Cl6NaSrTl (No. 149); r2SCAN meta-GGA (remark: doubtful); reciprocal of the direction-averaged inverse hole effective mass: 1.899 m_e
C2CoN2SSe (No. 8); r2SCAN meta-GGA; reciprocal of the direction-averaged inverse hole effective mass: 0.776 m_e; highest spin magnetic moment among all atomic sites: 2.456 μ_B
Hg2MgS3 (No. 44); r2SCAN meta-GGA; reciprocal of the direction-averaged inverse hole effective mass: 0.304 m_e
LuLi2GaS4 (I-4); DFT (PBEsol); reciprocal of the direction-averaged inverse hole effective mass: 2.591 m_e; Hill shear modulus: 12.60 GPa; Hill Young's modulus EH: 34.21 GPa; C11: 49.13 GPa; C12: 31.76 GPa
Be2SnTe5Zn2 (No. 44); DFT (PBEsol); reciprocal of the direction-averaged inverse hole effective mass: 0.705 m_e
CdMg2Se2Te (No. 4); DFT (PBEsol); reciprocal of the direction-averaged inverse hole effective mass: 0.402 m_e; Hill shear modulus: 13.44 GPa; Hill Young's modulus EH: 36.63 GPa; maximum zone-centre phonon frequency ω_max of the modelled cell: 282.0 1/cm; ΔE_mix vs. Cmc21 Mg2CdTe3 and Cmc21 Mg2CdSe3: 10.53 meV/atom; isotropic Poisson ratio (VRH): 0.363
AlInLu2O6 (No. 14); r2SCAN meta-GGA (remark: doubtful); reciprocal of the direction-averaged inverse hole effective mass: 2.621 m_e
LiNO4Zn (No. 82); r2SCAN meta-GGA (remark: doubtful); reciprocal of the direction-averaged inverse hole effective mass: 3.421 m_e